formula  case  functional  remark  initial-state O 1s binding energy relative to the average for oxygen in the defect-free film [eV]  O 1s BE shift (initial state only, same atom, defective minus pristine) [eV]
amorphous GaZnO_x (Ga/Zn = 2/1)  O atom (bonded to 3 Ga; 3.36 Å from the defect) at interstitial H (charge +1; as a hydroxyl; nearest metals Ga at 2.5 Å, Ga at 2.6 Å, Ga at 2.7 Å, Zn at 2.9 Å and Ga at 2.9 Å)  DFT-r2SCAN  not checked against measurements; a learned potential made the glass; includes a lasting rearrangement of the glass; without the cell's charged background, about 0.2 eV higher per unit of positive charge; with the core hole its sign may differ  0.30  0.31
amorphous indium gallium zinc oxide with an atomic ratio of In:Ga:Zn = 2:3:1  O atom (bonded to 1 Ga and 2 Zn; 2.91 Å from the defect) at interstitial H (charge -1; as H on metal; nearest metals In at 1.7 Å, Zn at 2.7 Å, Zn at 2.9 Å, Ga at 3.3 Å and Ga at 3.8 Å)  DFT-r2SCAN  not checked against measurements; a learned potential made the glass; usually not the lowest form at this charge; includes a lasting rearrangement of the glass; without the cell's charged background, about 0.2 eV higher per unit of positive charge; with the core hole its sign may differ  -0.84  -0.36
amorphous Ga-Zn oxide (Ga:Zn = 1:2)  O atom (bonded to 1 Ga and 3 Zn; 3.69 Å from the defect) at an O vacancy holding one H (charge +1; as H on metal; the missing O was bonded to 1 Ga and 2 Zn; nearest metals Ga at 1.7 Å, Zn at 1.9 Å, Zn at 3.3 Å, Zn at 3.3 Å and Ga at 3.3 Å)  DFT-r2SCAN  not checked against measurements; a learned potential made the glass; without the cell's charged background, about 0.2 eV higher per unit of positive charge; with the core hole its sign may differ  -0.07  -0.06
amorphous indium gallium zinc oxide with an atomic ratio of In:Ga:Zn = 1:4:1  O atom (bonded to 2 In, 1 Ga and 1 Zn; 3.26 Å from the defect) at interstitial H (charge -1; as a hydroxyl; nearest metals Ga at 2.5 Å, In at 2.7 Å, In at 2.8 Å, In at 3.2 Å and Ga at 3.2 Å)  DFT-r2SCAN  not checked against measurements; a learned potential made the glass; metals trap two of the electrons, and in HSE06 such forms are almost never as stable as charge +1; without the cell's charged background, about 0.2 eV higher per unit of positive charge; with the core hole its sign may differ  0.18  -0.11
amorphous GaZnO_x (Ga/Zn = 1/1)  O atom (neighbours Ga at 1.86 Å (which has 4 O), Ga at 1.98 Å (5 O), Zn at 2.01 Å (4 O), Zn at 2.18 Å (5 O); 3.94 Å from the defect) at interstitial H (charge -1; as H on metal; nearest metals Zn at 1.6 Å, Zn at 1.7 Å, Ga at 3.2 Å, Ga at 3.2 Å and Ga at 3.5 Å)  DFT-r2SCAN  not checked against measurements; a learned potential made the glass; usually not the lowest form at this charge; includes a lasting rearrangement of the glass; without the cell's charged background, about 0.2 eV higher per unit of positive charge; with the core hole its sign may differ  0.01  -0.35
amorphous InGaO_x (In/Ga = 2/1)  O atom (bonded to 3 In and 1 Ga; 3.70 Å from the defect) at interstitial H (charge -1; as a hydroxyl; nearest metals In at 2.6 Å, In at 2.6 Å, In at 2.6 Å, Ga at 2.8 Å and In at 2.9 Å)  DFT-r2SCAN  not checked against measurements; a learned potential made the glass; it may ionize in a larger cell; metals trap two of the electrons, and in HSE06 such forms are almost never as stable as charge +1; without the cell's charged background, about 0.2 eV higher per unit of positive charge; with the core hole its sign may differ  0.07  -0.31
amorphous InZnO_x (In/Zn = 1/5)  O atom (bonded to 4 Zn; 2.75 Å from the defect) at an O vacancy (charge +2; the missing O was bonded to 2 In and 2 Zn; nearest metals Zn at 2.3 Å, Zn at 2.4 Å, In at 2.4 Å, In at 2.7 Å and Zn at 2.9 Å)  DFT-r2SCAN  not checked against measurements; a learned potential made the glass; without the cell's charged background, about 0.2 eV higher per unit of positive charge; with the core hole its sign may differ  0.39  0.51
amorphous InZnO_x (In/Zn = 5/1)  O atom (bonded to 4 In; 3.49 Å from the defect) at an O vacancy holding one H (charge +1; as H on metal; the missing O was bonded to 3 In and 1 Zn; nearest metals In at 2.1 Å, In at 2.2 Å, In at 2.6 Å, Zn at 3.3 Å and In at 3.4 Å)  DFT-r2SCAN  not checked against measurements; a learned potential made the glass; without the cell's charged background, about 0.2 eV higher per unit of positive charge; with the core hole its sign may differ  -0.23  -0.12